Calculated properties

crystal & symmetry & functional & remark & elastic Debye temperature [K] \\
\hline
Mg$_2$Cd$_2$BeTe$_5$ & #160 & PBEsol & - & 180.1 \\
TiCu$_2$ & #191 & HSE06 & - & 404.9 \\
In3AlAs3Sb & Pmm2 & PBEsol & - & 246.5 \\
Cs$_4$Li$_4$Te$_3$Se & #107 & PBEsol & - & 158.8 \\
Sc3PS2 & Immm & HSE06 & - & 561.7 \\
Sr$_2$Zn$_2$In$_2$GaSn$_3$ & #5 & PBEsol & - & 187.5 \\
CdZn2SeTe2 & I-4m2 & PBEsol & - & 208.3 \\
LaPt$_4$Zn & #65 & PBEsol & - & 257.8 \\
AlNbPt$_2$ & #123 & HSE06 & - & 339.9 \\
Zr$_2$CoGe & #11 & PBEsol & - & 356.7 \\
TiCr$_3$N$_4$ & #221 & MACE-MPA-0 (machine-learned potential) & not the ground state & 572.5 \\
TiHf$_2$Ge$_6$ & #21 & SevenNet-0 (machine-learned potential) & - & 280.2 \\
KLaSn$_2$O$_6$ & #12 & HSE06 & - & 347.8 \\
Ta2TiCN2 & Ama2 & PBEsol & - & 508.2 \\
WNi$_2$ & #191 & PBEsol & - & 411.6 \\
CuAgK2Te2 & No. 187 & PBEsol & - & 205.7 \\
LuZnPO & #166 & PBEsol & - & 377.4 \\
Hf$_2$WRu & #123 & PBEsol & - & 307.2 \\
NbPt$_3$ & #194 & HSE06 & - & 331.6 \\
TbSc$_4$ & #69 & PET-OMat-S (machine-learned potential) & - & 247.1 \\
Sc$_2$AsSe & #123 & r²SCAN & - & 421.2 \\
TaTiV$_2$N$_4$ & #25 & PBEsol & - & 802.0 \\
MgZrNi$_2$ & #123 & PBEsol & - & 359.3 \\
NaCuMgSnSe4 & I-4 & PBEsol & - & 181.8 \\
MnRuCoAl & #216 & r²SCAN & - & 484.9 \\
La$_4$YLiS$_8$ & #82 & PBEsol & - & 321.1 \\
InNi2Ga & P4/mmm & HSE06 & - & 341.1 \\
M'-LuTaO4 & P2/c & PBEsol & - & 391.6 \\
zirconium disulphide (ZrS$_2$) & #12 & PBEsol & - & 331.9 \\
MnRhTe & F-43m & PBEsol & - & 228.8 \\
TaW$_5$ & #65 & HISS & - & 382.7 \\
In$_2$GaBAs$_4$ & #25 & PET-OMAD-S (machine-learned potential) & - & 289.4 \\